r2SCAN+rVV10 predicts that Sr2TeSe [R-3m] has an electron effective mass m* of 0.38 mₑ.
DFT (r2SCAN) predicts that Ba3MgIn [Cmcm] has a distance between the nearest barium and indium atoms of 3.65 Å and a distance between the nearest barium and magnesium atoms of 3.67 Å.
DFT (r2SCAN) predicts that the Ca-La-Zn compound CaLaZn4 [Immm, no. 71] has a mean Ca Bader volume of 14.8 Å³, a mean La Bader volume of 23.9 Å³ and a mean Zn Bader volume of 23.8 Å³.
DFT (r2SCAN) gives CeNiGa [Pnma] a Ga 4s orbital occupancy per atom of 1.2, a gallium 4s band centre (filled states only, Fermi level at zero) of -6.52 eV, a Ga 4p orbital occupancy per atom of 2.1 and a gallium 4p band centre (filled states only, Fermi level at zero) of -2.28 eV.
DFT (r2SCAN) predicts that La2Pd3As (lanthanum palladium arsenide) [Fmmm, no. 69] has a distance between the nearest palladium and arsenic atoms of 2.49 Å and a distance between the nearest lanthanum and palladium atoms of 3.18 Å.
DFT (r2SCAN) gives La4ZnAl3 [P4/mmm] an absorption cross section per unit volume of a small sphere in water from 400 to 700 nm of 13 μm²/μm³ and an absorption cross section per unit volume of a small sphere in water from 700 to 1350 nm of 3.5 μm²/μm³.
DFT (r2SCAN) gives the Y-Ir-Sn compound Y2Ir2Sn [Immm, no. 71] an imaginary part of the interband dielectric function at 0.5 eV of 65, an imaginary part of the interband dielectric function at 0.75 eV of 31, an imaginary part of the interband dielectric function at 1 eV of 19, an imaginary part of the interband dielectric function at 1.25 eV of 15, an imaginary part of the interband dielectric function at 1.5 eV of 15 and an imaginary part of the interband dielectric function at 2 eV of 13.
DFT (r2SCAN) gives ordered Sr1.5Ca0.5Mg [P4/mmm, no. 123] an electric field gradient Vzz at Ca of 0.06 ×10²¹ V/m², a (Vxx − Vyy)/Vzz at the Ca site of 0.00, a Ca quadrupolar coupling constant CQ (absolute value) of 0.055 MHz, a position of the highest-frequency peak in the calcium NQR spectrum of 0.012 MHz, an electric field gradient Vzz at Mg of 0.04 ×10²¹ V/m² and a (Vxx − Vyy)/Vzz at the Mg site of 0.00.
DFT (r2SCAN) gives the V-W-Cr-Rh compound VWCrRh9 [R3m, no. 160] a plasma frequency ωp of 4.19 eV, an RMS Fermi velocity of 3.62 ×10⁵ m/s, an electrical resistivity times electron MFP of 11.0 ×10⁻¹⁶ Ω m², an ωp,min of 3.12 eV, an ωp,max of 4.64 eV and a ρ × λ (best axis) of 9.29 ×10⁻¹⁶ Ω m².
DFT (r2SCAN) predicts that SrMg2InSi (strontium magnesium indium silicide) [I4mm, no. 107] has an incompressibility of 47 GPa.
DFT (r2SCAN) predicts that SrCrHO2 [P4/mmm] has a distance between the nearest chromium and hydrogen atoms of 1.77 Å, a distance between the nearest chromium and oxygen atoms of 1.96 Å and a distance between the nearest strontium and oxygen atoms of 2.65 Å.
DFT (r2SCAN) predicts that the Ba-Rh-Ga compound Ba2Rh5Ga4 [Fmmm, no. 69] has a distance between the nearest rhodium and gallium atoms of 2.45 Å and a distance between the nearest barium and rhodium atoms of 3.43 Å.
DFT (r2SCAN) gives Ca5Pd6Si6 (calcium palladium silicide) [Im-3m, no. 229] a CIE L* of 71, a CIELAB a* (+ red, − green) of -9, a CIELAB yellow-blue coordinate b* of -5 and a chroma in the CIE L*a*b* colour space of 10.
r2SCAN+U+rVV10 predicts that KTlVCl4 [I4mm] has a distance between the nearest vanadium and chlorine atoms of 2.45 Å, a distance between the nearest thallium and chlorine atoms of 3.08 Å and a distance between the nearest potassium and chlorine atoms of 3.09 Å.
DFT (r2SCAN) predicts that MgAl6O10 (magnesium aluminum oxide) [Cm, no. 8] has a theoretical energy gap of 3.76 eV.
r2SCAN+U predicts that Sr4MnRuO8 [Cmmm] has an elastic constant C44 of 64.5 GPa, an elastic constant C55 of 19.1 GPa and an elastic constant C66 of 64.9 GPa.
DFT (r2SCAN) predicts that Hf2WB6 (hafnium tungsten boride) [P6/mmm, no. 191] has a magnetic moment on the tungsten atom of 0.30 μ_B.
r2SCAN+U predicts that RbCaPuCl6 (rubidium calcium plutonium chloride) [P-31c, no. 163] has a Rb 4p orbital occupancy per atom of 6.0, a Rb 4p-band center vs. VBM (occupied states) of -9.93 eV, a Pu 6d orbital occupancy per atom of 1.8, a Pu 5f orbital occupancy per atom of 5.2, a Pu 5f-band center vs. VBM (occupied states) of -0.55 eV and a Cl 3p orbital occupancy per atom of 5.6.
DFT (r2SCAN) gives the Pd-Ga-Sn compound Pd3GaSn2 [Cmcm, no. 63] an imaginary part of the interband dielectric function at 3 eV of 9.8 and an imaginary part of the interband dielectric function at 5 eV of 6.9.
r2SCAN+rVV10 gives C2H10Li2N2O8S2 [C2/c, no. 15] an elastic constant C46 of -4.3 GPa.
hybrid DFT (HSE06) predicts that PdCuP (palladium copper phosphide) [F-43m, no. 216] has a theoretical energy gap of 0.00 eV.
r2SCAN+rVV10 predicts that NaAm3I8 (sodium americium iodide) [R-3m, no. 166] has an electric field gradient Vzz at Na of 0.02 ×10²¹ V/m².
DFT (r2SCAN) gives Y3CrAl3Ge2 [P-62m] (remark: metallic, and in good metals electrons carry most of the heat) a bulk-to-shear modulus ratio of 1.27, a speed of sound (longitudinal) of 5.95 km/s, a vt of 3.69 km/s, a mean sound speed of 4.07 km/s, a Debye temp. of 446 K and a lower limit of lattice thermal conductivity of 1.0 W m-1 K-1.
DFT (r2SCAN) predicts that the Fe-Ni-Ir compound Fe5Ni2Ir [I4/mmm, no. 139] has a hyperbolic window width of 0.00 eV and an average interband dielectric loss factor ε″ over the 800–2500 nm band of 40.